Computed values

* monoclinic Lu₃ScHfN₄ (space group #8), strained +1.5% in shear between [010] and [100]: GGA-PBEsol density of states within about 0.2 eV of the Fermi energy 0.295 states/eV per atom, strain energy 1.034 meV per atom, shearing stress 1.609 GPa